1. (100) LaNiBN surface (No. 129), 7.5 Å slab: r²SCAN work function 2.94 eV
2. ordered RuGe0.25Si0.75 (No. 146), neutral ruthenium vacancy (next to 1 Ge, 6 Ru and 6 Si), 32-atom cell, μi = μi(pure element): PET-OMAD-S (machine-learned potential) formation energy 1.29 eV
3. CrS2 (No. 122): GGA-PBE formation energy -0.38 eV per atom
4. WSSe (R3m), sheet, 5 layers: optB86b-vdW (remark: doubtful) electron affinity 5.69 eV
5. LiAgSe (P21), neutral Li interstitial, 24-atom cell, from the pure elements: PET-MAD-S 1.6 (machine-learned potential) formation energy -0.73 eV
6. Hf2ZrCN2 (No. 44): PET-OMAD-S (machine-learned potential) shear modulus (Hill average) 157.7 GPa, Young's modulus (Hill average) 388.6 GPa, Poisson's ratio (Hill average) 0.232, longitudinal speed of sound in a polycrystal 6.284 km/s, transverse speed of sound in a polycrystal 3.712 km/s, elastic Debye temperature 537.7 K
7. (0001) SnO2 surface (No. 154), 10.6 Å slab: HSE06@PBE electron affinity 5.58 eV [experimental value: SnO2 (rutile, P42/mnm): electron affinity 4.5 eV (approximate, from conduction band minimum versus vacuum)]
8. ordered Ga0.375Al0.625As (No. 8): PET-OMat-S+D3(BJ) (machine-learned potential) volume 22.8 Å³ per atom
9. Al2Rh (P4/mmm), neutral Rh vacancy, 24-atom cell: PW91 density of states within about 0.4 eV of the Fermi level 0.393 states/eV per atom
10. ZnNi2O4 (No. 227): rSCAN net magnetic moment 0.29 μB per atom
11. NbMoAs2 (No. 164), neutral arsenic vacancy (site 2 of 2), 32-atom cell, μi = μi(pure element): GGA-PBE (remark: doubtful: it includes the strain energy of another functional's geometry) formation energy 2.87 eV
12. beta-SiC: PBE0 computed widest gap near the Fermi level 2.996 eV, computed gap between filled and empty levels 2.996 eV [experimental value: band gap 2.36 eV (3C, 298 K)]
13. γ-InSe (R3m), sheet, 3 layers: r²SCAN ionization potential 5.76 eV
14. (110) L10 NiCu surface, 10.5 Å slab: GGA-PBEsol mean distance to the nearest neighbour 2.442 Å, distance between the film's outermost nuclei 8.749 Å, shortest distance between two atoms 2.407 Å
15. SnGeSeTe (No. 160): PET-MAD-S 1.6 (machine-learned potential) bulk modulus 27 GPa
16. NbWS3Te (No. 156), arsenic atom occupying a sulfur lattice site (site 2 of 3), 1 in every 12 substituted: PBE+D3(BJ) lattice constant a 3.231 Å, lattice constant c 12.78 Å, mean distance from the doped site to its 3 nearest neighbours 2.563 Å, change in volume per atom 0.592 %